Simulation summary

LDA+U predicts that BaCu2O2 (space group I41/amd) has a hole conductivity effective mass (directional harmonic mean) of 0.851 m₀.